Calculated properties

- one Mg atom on free-standing monolayer 1H-NbS2 with one S vacancy in the upper face: r2SCAN+rVV10 on rev-vdW-DF2 geometries (remark: this method missed its lab check; noisy, as this method makes the sheet falsely magnetic) energy relative to the free atom (at the transition state for passing through) -0.17 eV, energy relative to an adatom on the pristine sheet (at the transition state for passing through) 2.87 eV
- lone molybdenum atom on a free-standing one-layer 1H-WSe$_{2}$ membrane with one missing Se atom in the top face: r2SCAN+rVV10 (remark: this method missed its lab check; the top is a crossing of two electronic states) energy relative to the free atom (at the transition state for passing through) 0.12 eV, energy relative to bulk Mo (at the transition state for passing through) 6.11 eV, energy relative to an adatom on the pristine sheet (at the transition state for passing through) 0.84 eV